Simulation summary

Crystal  Symmetry  Case  Method  Result
Fe3PtPdNi3  P4mm, #99  -  SOGGA11  DOS near E_F (about ±0.4 eV) 1.108 states/eV per atom; spin polarization around the Fermi energy -42.62 %; largest local spin magnetic moment μ_spin 2.876 μB
MgCd4S2Se3  Cm, #8  In_Cd (site 2 of 4), 1/12 substitution  DFT (r2SCAN)  length of lattice vector a 7.364 angstrom; b lattice parameter 4.254 angstrom; lattice parameter c 17.54 angstrom; average distance from the impurity site to the 4 nearest atoms 2.602 angstrom; atomic volume change ΔΩ/Ω_0 1.178 %
Zr3Ta5C8  C2/m  -  LDA (VWN)  DOS near E_F (about ±0.4 eV) 0.284 states/eV per atom
Mg4AgCu(100) surface  I422, #97  16.2 Å thick film  hybrid DFT (HSE06)  work function Φ 3.51 eV
RuSe2  Pa-3  (001) surface, 6.0 Å film  HSE06@PBE  IP 5.44 eV
GaAl3P2As2  R3m, #160  neutral V_P (next to 3 Al and 1 Ga), 32-atom simulation cell, with respect to the elemental phases  r2SCAN+D3(BJ)  E_form 4.50 eV
HgZnSSe  Cm  neutral S-on-Se antisite (site 3 of 3), 48-atom cell  DFT (r2SCAN)  mean outward displacement of first-shell atoms from the defect site -0.085 angstrom; largest atomic shift in the host crystal 0.100 angstrom
Sc2HfN3  P-3m1  -  MN15-L  DOS near E_F (about ±0.4 eV) 0.162 states/eV per atom